Simulation summary

With DFT-r2SCAN, we obtain for the Sc_Al–Si_Al pair in wurtzite AlN (charge state -1) a q_Bader(N) for one atom 1.5 Å from the defect center of -2.28 e, a q_Bader(Al) for one atom 2.4 Å from the defect center of 2.38 e, a mean net Bader charge of 2 nitrogen atoms located 2.5 Å from the center of the defect (algebraically lower of 2 site types there) of -2.39 e, a mean Bader charge on the 2 N atoms in the higher-valued of 2 groups at 2.5 Å from the defect centre of -2.28 e, a q_Bader(Al) for one atom 2.7 Å from the defect center of 2.39 e and a q_Bader(Al) for one atom 2.8 Å from the defect center of 2.40 e.
Calculations on a surface N atom (bonded to H and Si, and to Sb of the adsorbate; accepting an H bond from N, donating an H bond to N; level with the adsorbate-free surface's top heavy atom) beside the adsorbed product of the step N-H* + Sb(OEt)3 → N-Sb(OEt)2* + EtOH on (0001) surface of β-Si₃N₄ with NH₂ and NH coverages of 6.0 and 6.0 nm⁻² (areal coverage of 0.67 per square nanometer) with r2SCAN on r2SCAN+rVV10 geometries (remark: the product may have lower forms) yield a Q_Bader of N (ground state) of -1.75 e.
Calculations on an N atom (in C4H12N2Sb; bonded to 2 C and Sb; one of 2 alike) of the adsorbed product of the step O-H* + Sb(NMe2)3 → O-Sb(NMe2)2* + HNMe2 on low-cristobalite SiO₂ (101) facet terminated by single silanols at 4.9/nm² (areal coverage of 0.61 per square nanometer) with r2SCAN on r2SCAN+rVV10 geometries (remark: the product may have lower forms; less sure, as electrons probably drifted into a level that the hole pulls down) yield a final-state Bader charge of N, including the core-hole charge of -1.20 e and a gain in QTAIM electron population of the adsorbate due to the core hole (exaggerates the charge transfer) of 0.12.
With DFT-r2SCAN, we obtain for N on Si's site at the coherent twin boundary on (111) in Si in Fd-3m (charge 0, with its carrier, as in a heavily doped crystal) a Bader charge of N at the site nearest the fault plane of -2.13 e, a nearest-neighbour distance of N at the site closest to the fault plane of 2.025 Å, a Bader charge of N far from the fault of -2.12 e, a shortest bond length of N in the bulk-like region away from the fault of 2.011 Å and a relaxation volume Ω_rel in the bulk-like region distant from the fault of -26.0 Å3.
With DFT-r2SCAN, we obtain for In on Ga's site next to Zn on Ga's site in wurtzite GaN in P63mc (charge -1) a q_Bader(N) for one atom 1.3 Å from the defect center of -1.59 e, a q_Bader(N) for one atom 2.3 Å from the defect center of -1.60 e, a q_Bader(N) for one atom 2.5 Å from the defect center of -1.61 e, a q_Bader(N) for one atom 2.6 Å from the defect center of -1.60 e, an average Bader charge of 3 Ga atoms 2.8 Å from the defect center of 1.61 e and an average Bader charge of 2 N atoms 3.3 Å from the defect center of -1.61 e.
Calculations on an N atom (in C8H26HfN4; bonded to H, 2 C and Hf) of reacted Hf(NMe2)4 (turned into C8H26HfN4 (with H2 from the slab, on O)) on hydroxylated (001) surface of monoclinic ZrO₂ with 7.5 bridging OH groups per nm² (areal coverage of 0.93 per square nanometer) with r2SCAN on r2SCAN+rVV10 geometries (remark: other products may be lower) yield a Q_Bader of N (ground state) of -1.21 e, a final-state Bader charge of N, including the core-hole charge of -1.22 e and a gain in QTAIM electron population of the adsorbate due to the core hole (exaggerates the charge transfer) of 0.12.
With r2SCAN on r2SCAN+rVV10 geometries, we obtain for an N atom (bonded to 2 C and Hf, and to Ta of the surface; N-C 1.47 Å, N-Hf 2.12 Å, N-surface Ta 2.35 Å) of intact adsorbed Hf(NMe2)4 on TaN(100) (cubic, clean, distorted) (areal coverage of 0.65 per square nanometer) (remark: the thin slab distorts; the surface is metastable, as it has a lower form) a Q_Bader of N (ground state) of -1.31 e.
With DFT-r2SCAN, we obtain for Be on B's site next to interstitial H in h-BN in P63/mmc (at the measured lattice, charge 0) a q_Bader(N) for one atom 1.0 Å from the defect center of -2.02 e, an average Bader charge of 2 N atoms 2.0 Å from the defect center of -2.26 e, an average Bader charge of 2 B atoms 2.2 Å from the defect center of 2.22 e, an average Bader charge of 2 B atoms 2.6 Å from the defect center of 2.22 e, a q_Bader(N) for one atom 2.7 Å from the defect center of -2.22 e and a q_Bader(N) for one atom 2.9 Å from the defect center of -2.22 e.
Calculations on an N atom (bonded to 3 F, and to Hf of the surface) of intact adsorbed NF3 on surface-fluorinated monoclinic HfO₂(001) bearing 7.6 bridging fluorine atoms per square nanometer (areal coverage of 0.95 per square nanometer) with r2SCAN on r2SCAN+rVV10 geometries (remark: one of several forms of this termination; the surface is metastable, as it has a lower form; at best metastable, as a reacted form is lower; less sure, as electrons probably drifted into a level that the hole pulls down) yield a final-state Bader charge of N, including the core-hole charge of 0.54 e and a gain in QTAIM electron population of the adsorbate due to the core hole (exaggerates the charge transfer) of 0.27.
Calculations on an N atom (bonded to 2 C and Si) of intact adsorbed SiH3(NMe2) on Mo(110)-(2×1)-O (θ = 1/2, 3-fold hollow sites) (areal coverage of 0.89 per square nanometer) with r2SCAN on r2SCAN+rVV10 geometries (remark: at best metastable, as a reacted form is lower) yield a Q_Bader of N (ground state) of -1.57 e, a final-state Bader charge of N, including the core-hole charge of -1.34 e and a gain in QTAIM electron population of the adsorbate due to the core hole (exaggerates the charge transfer) of 0.38.
Calculations on an N atom (in C6H18N3Zr; bonded to 2 C and Zr; accepting an H bond from O; one of 3 alike) of the adsorbed product of the step O-H* + Zr(NMe2)4 → O-Zr(NMe2)3* + HNMe2 on am-Ta₂O₅ with a surface OH concentration of 4.7 per nm² (areal coverage of 0.79 per square nanometer) with r2SCAN on r2SCAN+rVV10 geometries (remark: one small patch, and a learned potential made the glass; the surface is metastable, as it has a lower form; the product may have lower forms) yield a Q_Bader of N (ground state) of -1.31 e, a final-state Bader charge of N, including the core-hole charge of -1.21 e, a gain in QTAIM electron population of the adsorbate due to the core hole (exaggerates the charge transfer) of 0.15 and a max–min spread in initial-state N 1s chemical shifts among like atoms of 0.37 eV.
Calculations on an N atom (bonded to 2 C and Si; one of 3 alike) of intact adsorbed SiH(NMe2)3 on pristine Co(0001) (areal coverage of 1.19 per square nanometer) with r2SCAN on r2SCAN+rVV10 geometries (remark: at best metastable, as a reacted form is lower) yield a Q_Bader of N (ground state) of -1.58 e and a max–min spread in initial-state N 1s chemical shifts among like atoms of 0.10 eV.
Calculations on an N atom (in C2H6N; bonded to 2 C, and to Si of the surface) of reacted Sn(NMe2)4 (split into C6H18N3Sn (on Ni and Si) and C2H6N (on Si)) on pristine NiSi(010) in the Pnma setting with b as the smallest lattice parameter (areal coverage of 0.44 per square nanometer) with r2SCAN on r2SCAN+rVV10 geometries (remark: the thin slab distorts; the surface is metastable, as it has a lower form; other products may be lower) yield a Q_Bader of N (ground state) of -1.52 e, a final-state Bader charge of N, including the core-hole charge of -1.34 e and a gain in QTAIM electron population of the adsorbate due to the core hole (exaggerates the charge transfer) of 0.43.
Calculations on a surface N atom (bonded to 5 Ti, and to Si of the adsorbate; 0.2 Å above the adsorbate-free surface's top heavy atom) beside reacted SiH3Cl (split into SiH3 (on N and Ti) and Cl (on Ti)) on bare TiN(100) (coverage 0.86 per nm²) with r2SCAN on r2SCAN+rVV10 geometries (remark: other products may be lower) yield a Q_Bader of N (ground state) of -2.07 e and a final-state Bader charge of N, including the core-hole charge of -1.66 e.
Calculations on an N atom (in C8H20N2OTa; bonded to C and Ta; accepting an H bond from O) of the adsorbed product of the step O-Ta(NtBu)(NEt2)2* + H2O → O-Ta(NtBu)(NEt2)(OH)* + HNEt2 (earlier: Ta(NtBu)(NEt2)3 binds at O-H and loses NEt2 as HNEt2) on hydroxylated hexagonal La2O3(0001), with 10.0 OH per nm² (coverage 0.83 per nm²) with r2SCAN on r2SCAN+rVV10 geometries (remark: one of several forms of this termination; the surface is metastable, as it has a lower form; the product may have lower forms; a little less sure, as it converged slowly) yield a final-state Bader charge of N, including the core-hole charge of -1.19 e and a gain in QTAIM electron population of the adsorbate due to the core hole (exaggerates the charge transfer) of 0.24.
Calculations on an N atom (bonded to 2 H, and to 2 W of the surface) of intact adsorbed NH2 on pristine W(110) (areal coverage of 0.88 per square nanometer) with r2SCAN on r2SCAN+rVV10 geometries (remark: at best metastable, as a reacted form is lower) yield a Q_Bader of N (ground state) of -1.39 e, a final-state Bader charge of N, including the core-hole charge of -1.33 e and a gain in QTAIM electron population of the adsorbate due to the core hole (exaggerates the charge transfer) of 0.51.
With DFT-r2SCAN, we obtain for an N atom (bonded to 4 Ti at 1.97 to 2.21 Å; 2.4 Å from the defect's centre; 0.5 Å into the electrode from the electrode's outer plane) at interstitial F (0.6 Å outside the electrode's outer plane) in a stack of monoclinic HfO₂(010) sandwiched between TiN(001) electrodes with an excess of 7.5 O atoms/nm² (remark: one small model of the interface; includes a wider rearrangement of the stack; atoms move off their sites) a topological (Bader) charge of N in the ground state of -1.43 e.
With r2SCAN on r2SCAN+rVV10 geometries, we obtain for an N atom (in H3N2; bonded to 2 H and N, and to Ga of the surface) of the adsorbed product of the step N2H4 → NHNH2* + H* (N2H4 dissociates at a bond to H) on bare GaAs (110) substrate (areal coverage of 0.74 per square nanometer) (remark: the product may have lower forms) a Q_Bader of N (ground state) of -0.88 e, a final-state Bader charge of N, including the core-hole charge of -1.04 e and a gain in QTAIM electron population of the adsorbate due to the core hole (exaggerates the charge transfer) of 0.41.
Calculations on an N atom (in a molecule with no bond to the surface; bonded to H, C and N) of intact adsorbed benzotriazole on (0001) surface of ruthenium with every fcc hollow occupied by one hydrogen atom (areal coverage of 0.99 per square nanometer) with r2SCAN on r2SCAN+rVV10 geometries (remark: a charge-transfer final state, so the main line may lie higher) yield a final-state Bader charge of N, including the core-hole charge of -0.99 e and a gain in QTAIM electron population of the adsorbate due to the core hole (exaggerates the charge transfer) of 0.49.
With r2SCAN on r2SCAN+rVV10 geometries, we obtain for an N atom (in C6H18N3Ti; bonded to 2 C and Ti, and to Ta of the surface; one of 2 alike) of the adsorbed product of the step Ti(NMe2)4 → Ti(NMe2)3* + NMe2* on pristine Ta(110) (areal coverage of 0.81 per square nanometer) (remark: the product may have lower forms) a Q_Bader of N (ground state) of -1.30 e, a final-state Bader charge of N, including the core-hole charge of -1.23 e and a gain in QTAIM electron population of the adsorbate due to the core hole (exaggerates the charge transfer) of 0.66.
With r2SCAN on r2SCAN+rVV10 geometries, we obtain for an N atom (bonded to 2 C and W, and to Ir of the surface; one of 2 alike) of intact adsorbed W(NtBu)2(NMe2)2 on pristine Ir(111) (areal coverage of 0.63 per square nanometer) a Q_Bader of N (ground state) of -1.13 e, a final-state Bader charge of N, including the core-hole charge of -1.14 e and a gain in QTAIM electron population of the adsorbate due to the core hole (exaggerates the charge transfer) of 0.68.
Calculations on an N atom (bonded to 2 C and Ti; one of 2 alike) of intact adsorbed Ti(NMe2)4 on pristine Al(111) (areal coverage of 0.91 per square nanometer) with r2SCAN on r2SCAN+rVV10 geometries (remark: partly dissociated, with a bond stretched by over 18%) yield a Q_Bader of N (ground state) of -1.22 e.
With r2SCAN on r2SCAN+rVV10 geometries, we obtain for an N atom (bonded to 2 C and Si, and to Ga of the surface) of intact adsorbed SiH2(NEt2)2 on am-InGaZnO₄ with a surface OH concentration of 6.9 per nm² (areal coverage of 0.43 per square nanometer) (remark: one small patch, and a learned potential made the glass; the surface is metastable, as it has a lower form; at best metastable, as a reacted form is lower; a bond of the surface opens) a Q_Bader of N (ground state) of -1.36 e, a final-state Bader charge of N, including the core-hole charge of -1.25 e and a gain in QTAIM electron population of the adsorbate due to the core hole (exaggerates the charge transfer) of 0.26.
With r2SCAN on r2SCAN+rVV10 geometries, we obtain for an N atom (bonded to 2 C and Zr) of intact adsorbed Zr(NMe2)4 on bare C54-TiSi2(001) (coverage 0.64 per nm²) (remark: the thin slab distorts; the surface is metastable, as it has a lower form; a bond of the surface opens) a Q_Bader of N (ground state) of -1.27 e.
With r2SCAN on r2SCAN+rVV10 geometries, we obtain for an N atom (in C6H18N3Ti; bonded to 2 C and Ti; one of 2 alike) of the adsorbed product of the step Ti(NMe2)4 → Ti(NMe2)3* + NMe2* on pristine Ni(111) (areal coverage of 1.20 per square nanometer) (remark: the product may have lower forms) a Q_Bader of N (ground state) of -1.23 e and a max–min spread in initial-state N 1s chemical shifts among like atoms of 0.11 eV.
With DFT-r2SCAN, we obtain for an N atom (bonded to 5 Ta at 2.10 to 2.23 Å; 3.1 Å from the defect's centre; in the electrode's outer plane) at Si on Hf's site (3.0 Å into the amorphous HfO2 from the electrode's outer plane) in a stack of amorphous HfO2 between TaN(001) electrodes with 4.8 more O per nm² (remark: one small model of the interface; the stack has a lower, rebuilt form; includes a wider rearrangement of the stack) a topological (Bader) charge of N in the ground state of -1.77 e.